According to hybrid DFT (HSE06), double perovskite Sr2ScSbO6 (P21/c) has a calculated energy band gap of 5.71 eV.